With transition-state theory on HSE06-D3(BJ)//r²SCAN+rVV10 with a CCSD(T) cluster correction, we obtain for the etch step (*O)2Si(CH3)2 + HF(g) → (*O)2SiF(CH3) + CH4(g) (HF replacing CH3) on amorphous SiO2 with a surface Si-CH3 density of 4.1 nm⁻² (site: Si, initial bonds: O 1.64 Å, O 1.65 Å, C 1.84 Å, C 1.85 Å, bond broken: 1.84 Å, cell area: 1.45 nm²) (remark: r2SCAN+rVV10 missed its lab check on barriers; may include the release of crowding strain; one patch of a glass that a learned potential made; one site of one small amorphous model) a log10 of the reaction rate per free site in s⁻¹ from the gas phase at 1 Torr and 25 °C of -26.6, a log10 of the reaction rate per free site in s⁻¹ from the gas phase at 1 Torr and 250 °C of -14.2, a log10 of the reaction rate per free site in s⁻¹ from the gas phase at 1 Torr and 600 °C of -7.5, a log10 k (k in s⁻¹, reaction from the adsorbed state, 25 °C) of -22.4, a log10 k (k in s⁻¹, reaction from the adsorbed state, 250 °C) of -7.9 and a log10 k (k in s⁻¹, reaction from the adsorbed state, 600 °C) of -0.1.
With transition-state theory on RPBE//r²SCAN+rVV10, we obtain for the etch step (*Ge)Si(OH)3 + H2O(g) → *GeH + Si(OH)4(g) (H2O breaking the last Si-Ge back bond; once the site has reacted with 2 H2O) on Si0.5Ge0.5(100)-(2×1), with one H on each dimer atom (at the Si that starts bonded to O at 1.63, O at 1.64, O at 1.64 and Ge at 2.39 Å, whose 2.39 Å bond breaks, 1.22 nm² cell) (remark: r2SCAN+rVV10 missed its lab check on barriers; one random arrangement of the alloy) a log10 of the reaction rate per free site in s⁻¹ from the gas phase at 1 Torr and 25 °C of -16.6, a log10 of the reaction rate per free site in s⁻¹ from the gas phase at 1 Torr and 250 °C of -8.8 and a log10 of the reaction rate per free site in s⁻¹ from the gas phase at 1 Torr and 600 °C of -4.6.
Calculations on the etch step (*Si)(*SiH)2SiH + H2(g) → (*Si)(*SiH)SiH2 + *SiH2 (H2 breaking the Si-Si chain bond) on hydrogen-terminated silicon (110) with one Si-H bond per top-layer atom (in-plane cell area of 1.25 nm²) with transition-state theory on RPBE//r²SCAN+rVV10 (remark: r2SCAN+rVV10 missed its lab check on barriers) yield a log10 of the reaction rate per free site in s⁻¹ from the gas phase at 1 Torr and 25 °C of -46.9, a log10 of the reaction rate per free site in s⁻¹ from the gas phase at 1 Torr and 250 °C of -24.9 and a log10 of the reaction rate per free site in s⁻¹ from the gas phase at 1 Torr and 600 °C of -13.2.
Calculations on the reaction SiH3CH3(g) → SiH2CH3* + H* (dissociative adsorption) at two neighbouring top atoms (bare C and bare C) on otherwise H-covered 4H-SiC(000-1) (surface supercell of 0.98 nm²) with transition-state theory on r²SCAN+rVV10 (remark: this method missed its lab check on barriers; a spin crossing wasn't calculated; its electronic state is in doubt) yield a log10 of the reaction rate per free site in s⁻¹ from the gas at 1 Torr and 1100 °C of 2.4, a log10 of the reaction rate per free site in s⁻¹ from the gas at 1 Torr and 1350 °C of 2.5 and a log10 of the reaction rate per free site in s⁻¹ from the gas at 1 Torr and 1600 °C of 2.6.